SnVO2 (space group C2/m) / r2SCAN+U / number of 2p electrons per oxygen atom in filled states: 5.0 / normalized first moment of the occupied O 2p projected density of states about EF: -4.95 eV
SmCuSi (space group P63/mmc) / r2SCAN / formation energy from the elements: -0.7 eV per atom
RbCuAl(PO4)2 (space group P2_1/c) / r2SCAN shifted to the HSE06 gap / RI at 589 nm (37° from the c axis): 1.61 / refractive index along the b axis at 589 nm: 1.63 / index of refraction at 589 nm along a principal axis tilted 27° from a: 1.65
eta-W6Fe6C / r2SCAN / unscreened Drude plasma frequency ħω_p: 2.28 eV / −ε′/ε″ (633 nm): 0.09 / opaque-surface solar absorptance α_sol: 37 % / daylight transmission at 10 nm thickness: 17 % / average interband ε₂ between 800 and 2500 nm: 62
NaIn2SbO6 (space group R3) / r2SCAN / calculated minimum direct band gap with spin-orbit coupling: 2.32 eV
Y2ScN3 (space group Immm) / r2SCAN shifted to the HSE06 gap / refractive index in the long-wavelength limit: 2.91 / high-frequency relative permittivity: 8.48 / refractive index at 589 nm: 3.17 / long-wavelength birefringence: 0.028 / optical birefringence at 589 nm: 0.098 / direct optical absorption onset E_onset at 1 μm⁻¹: 1.56 eV
HfSeS (space group P3m1) / r2SCAN+rVV10 / Pugh's ductility index (B/G): 1.42 / compressional wave velocity: 3.25 km/s / transverse acoustic velocity: 1.96 km/s / Debye-averaged speed of sound: 2.16 km/s / TD: 224 K / κL,min: 0.48 W/(m·K)
BiNbO4 (space group I41/a) / r2SCAN / energy separation between the two highest valence bands: 0.00 eV